AB-type thermal ALD of Mo on the Mo(110) surface (A = MoO2(acac)2, B = H2), doses: 10 Pa for 2 s then 100 Pa for 10 s, with 5 s purges, acac: acetylacetonate; a mean-field microkinetic model on rev-vdW-DF2 (worse than guessing on published processes) (remark: this model missed its lab check; the model has no sink for the precursor's carbon, so any that stays limits growth; no growth of Mo, with solid MoC favoured; that may be false, as this functional puts deposition too far uphill; not yet steady); net growth per cycle (GPC) of Mo at 400 °C: 0.0083 atoms/nm²